r2SCAN+rVV10 run on NpGeTe [I4/mmm] finished: maximum local magnetic moment = 3.52 μ_B, μ_0M_s = 0.00 T, unsigned degree of spin polarisation at E_F = 0.0 %
r2SCAN+U run on V4AlLiO6 [P2/m] finished: maximum local magnetic moment = 2.16 μ_B, μ_0M_s = 0.00 T, energy of the lowest non-ferromagnetic order relative to the ferromagnetic state = -342.2 meV per magnetic atom